step Al(acac)Cl_ads → Al(acac)_ads + Cl_ads on the Al/Ni-terminated NiAl(110) slab, acac: acetylacetonate by rev-vdW-DF2 (remark: this method missed its lab check; the top lies below the separated reactants or products) -> activation energy from the adsorbed reactant 0.58 eV